AM05 run on orthorhombic HfZrMo2Si2 (No. 31) finished: density of electronic states g(E) within roughly 0.4 eV on either side of the Fermi level = 0.470 states/eV per atom
rev-vdW-DF2 run on Ca2Pt3ZnSi4 (P-4m2), neutral Si interstitial, 40-atom cell finished: density of electronic states g(E) within roughly 0.4 eV on either side of the Fermi level = 0.368 states/eV per atom
v2-sregTM run on FeCo23Ni6Cu6 (P31m) finished: density of electronic states g(E) within roughly 0.4 eV on either side of the Fermi level = 0.824 states/eV per atom, spin polarization P close to the Fermi level = -62.35 %, largest on-site spin moment = 2.575 μB
rSCAN run on Hf3Si (Pm-3n) finished: density of electronic states g(E) within roughly 0.4 eV on either side of the Fermi level = 1.017 states/eV per atom
PBEsol run on tetragonal CrPd5P (No. 123), point defect Va_Cr^{0}, supercell of 28 atoms finished: density of electronic states g(E) within roughly 0.4 eV on either side of the Fermi level = 0.659 states/eV per atom, spin polarization P close to the Fermi level = 59.22 %, total magnetic moment per cell = 8.853 μB, largest on-site spin moment = 3.030 μB
AM05 run on monoclinic Zr5SnSb2 (No. 15), point defect Zn_Sn, 1 out of 4 finished: density of electronic states g(E) within roughly 0.4 eV on either side of the Fermi level = 0.770 states/eV per atom
LDA run on BaCaCoN2 (C2/m), S substituting for N (5-fold site), 8.33% S finished: density of electronic states g(E) within roughly 0.4 eV on either side of the Fermi level = 0.631 states/eV per atom, spin polarization P close to the Fermi level = -23.59 %, total magnetic moment per cell = 4.59 μB, largest on-site spin moment = 0.628 μB
HSE03 run on hexagonal VMo2CrN4 (No. 187), point defect Ti_Mo, 1 out of 8 finished: density of electronic states g(E) within roughly 0.4 eV on either side of the Fermi level = 0.360 states/eV per atom
optPBE-vdW run on cubic Ba2ScIrO6 (No. 225) finished: density of electronic states g(E) within roughly 0.4 eV on either side of the Fermi level = 0.423 states/eV per atom, spin polarization P close to the Fermi level = -23.47 %, largest on-site spin moment = 1.030 μB
r2SCAN run on monoclinic ScCu5Ga7 (No. 8), point defect Zn_Ga (next to 4 Cu, 9 Ga and 1 Sc), 1 out of 14 finished: density of electronic states g(E) within roughly 0.4 eV on either side of the Fermi level = 0.243 states/eV per atom
r2SCAN+SOC run on hexagonal ScHfN2 (No. 194) finished: density of electronic states g(E) within roughly 0.4 eV on either side of the Fermi level = 0.269 states/eV per atom
PBEsol run on Zr3TiSb2As2 (P3m1), neutral Ti-on-As antisite (next to 3 Ti and 3 Zr), 32-atom cell finished: density of electronic states g(E) within roughly 0.4 eV on either side of the Fermi level = 0.547 states/eV per atom
r2SCAN run on tetragonal Ta2Ru3In (No. 123), point defect In_Ru^{0} (next to 6 Ru and 8 Ta), supercell of 24 atoms finished: density of electronic states g(E) within roughly 0.4 eV on either side of the Fermi level = 0.751 states/eV per atom
HSEsol run on monoclinic HfTe3 (No. 11) finished: density of electronic states g(E) within roughly 0.4 eV on either side of the Fermi level = 0.241 states/eV per atom
r2SCAN+D3(BJ) run on orthorhombic Ti2TaMoS8 (No. 44) (remark: doubtful: the average over energy may be far from the value at the Fermi level itself, and can even change the other way) finished: density of electronic states g(E) within roughly 0.4 eV on either side of the Fermi level = 0.352 states/eV per atom
LDA run on alpha-Ta2C (P-3m1), Pb substituting for Ta, 1 in 18 finished: density of electronic states g(E) within roughly 0.4 eV on either side of the Fermi level = 0.310 states/eV per atom